Q: What does r2SCAN+rVV10 give for orthorhombic In$_3$Se$_2$ (Fdd2, No. 43)?
A: The K$_0$ is 41 GPa.

Task: estimate the r2SCAN meta-GGA result for trigonal W$_3$V$_8$Zr (P3m1, No. 156).
Answer: imaginary dielectric function ε$_2$ (interband only) at 0.5 eV 55, imaginary dielectric function ε$_2$ (interband only) at 0.75 eV 45, imaginary dielectric function ε$_2$ (interband only) at 1 eV 51, imaginary dielectric function ε$_2$ (interband only) at 1.25 eV 45, imaginary dielectric function ε$_2$ (interband only) at 1.5 eV 43 and imaginary dielectric function ε$_2$ (interband only) at 2 eV 36

Task: estimate the r2SCAN+rVV10 result for trigonal Sn$_2$ScCsCl$_8$ (P$\bar{3}$, No. 147).
Answer: Bader partial charge averaged over Cs sites 0.89 e, Bader partial charge averaged over Sc sites 2.00 e, Bader partial charge averaged over Sn sites 1.33 e and Bader partial charge averaged over Cl sites -0.69 e

Q: What does r2SCAN meta-GGA give for tetragonal AgScY$_4$ (P4/mmm, No. 123)?
A: The n(Y 4d) per atom summed over filled states is 2.1, the occupied Y 4d band centre relative to E$_F$ is -1.03 eV, the n(Sc 3d) per atom summed over filled states is 1.7, the occupied Sc 3d band centre relative to E$_F$ is -0.79 eV, the n(Ag 4d) per atom summed over filled states is 9.7 and the occupied Ag 4d band centre relative to E$_F$ is -5.17 eV.

Task: estimate the r2SCAN meta-GGA result for trigonal Bi$_2$LaLi$_3$ (P$\bar{3}$m1, No. 164).
Answer: average electron effective mass 0.36 m_0

Task: estimate the r2SCAN meta-GGA result for trigonal ScMgAgF$_6$ (P$\bar{3}$1c, No. 163).
Answer: elastic shear modulus 16.5 GPa, Young modulus 44.9 GPa, negative ratio of transverse to axial strain 0.36, density 3.83 g/cm^3, inverse volume compressibility 43.0 GPa and universal anisotropy index A^U 1.5

Q: What does r2SCAN meta-GGA give for trigonal TiZr$_2$C$_3$ (P$\bar{3}$m1, No. 164)?
A: The absolute value of eQV_zz/h at the titanium nucleus is 2.32 MHz and the max. NQR freq. (Ti) is 0.497 MHz.

Q: What does r2SCAN meta-GGA give for monoclinic FeV$_2$Ti$_8$ (C2/m, No. 12)?
A: The elastic tensor component C$_{44}$ is 53.2 GPa, the elastic tensor component C$_{55}$ is 29.8 GPa, the elastic tensor component C$_{66}$ is 53.2 GPa, the elastic tensor component C$_{15}$ is -5.5 GPa, the elastic tensor component C$_{25}$ is 1.0 GPa and the elastic tensor component C$_{35}$ is 3.9 GPa.

Q: What does r2SCAN shifted to the HSE06 gap give for monoclinic Mo$_2$DySbO$_9$ (C2/c, No. 15)?
A: The long-wavelength refractive index is 2.04, the ε$_{inf}$ is 4.18, the index of refraction at 589 nm is 2.10, the optical birefringence (λ → ∞) is 0.035, the optical birefringence at 589 nm is 0.041 and the reciprocal dispersive power is 24.

Task: estimate the r2SCAN meta-GGA result for tetragonal Al$_2$Ir$_2$Mn$_2$TaHf (P$\bar{4}$m2, No. 115).
Answer: n(Ir 5d) per atom summed over filled states 8.0, occupied Ir 5d band centre relative to E$_F$ -3.86 eV, n(Al 3p) per atom summed over filled states 2.6 and occupied Al 3p band centre relative to E$_F$ -3.96 eV

Task: estimate the HSE06 hybrid DFT result for rhombohedral CaHfS$_3$O$_{12}$ (R3c, No. 161).
Answer: calculated bandgap energy 6.69 eV

Task: estimate the r2SCAN meta-GGA result for monoclinic Na$_3$K$_2$P$_3$O$_{10}$ (C2/c, No. 15).
Answer: elastic shear modulus 25.2 GPa, Young modulus 63.2 GPa, negative ratio of transverse to axial strain 0.25, density 2.62 g/cm^3, inverse volume compressibility 42.2 GPa and universal anisotropy index A^U 0.69